{"compound": "LiPbRhTi", "space_group": "F-43m, no. 216", "method": "optB88-vdW", "νH": 0.354, "polycrystalline longitudinal elastic wave velocity vl [km/s]": 4.183, "isotropic aggregate VS [km/s]": 1.988, "θD from the mean sound velocity [K]": 260.2}
{"compound": "Cu₃Ti₄", "space_group": "I4/mmm, no. 139", "method": "WC", "remark": "doubtful: it includes the strain energy of another functional's geometry", "formation energy per atom [eV/atom]": -0.12}
{"compound": "CmS₂", "space_group": "Fm-3m, no. 225", "method": "HSE06 hybrid DFT", "DOS near EF (about ±0.2 eV) [states/eV per atom]": 0.265, "spin polarization near EF [%]": 99.10, "largest on-site spin moment [μ_B]": 6.652}
{"compound": "Co₉CrSc₂", "space_group": "P4/mmm, no. 123", "method": "DFT (PBEsol)", "remark": "doubtful", "DOS near EF (about ±0.4 eV) [states/eV per atom]": 1.308, "spin polarization near EF [%]": -54.30, "largest on-site spin moment [μ_B]": 1.294}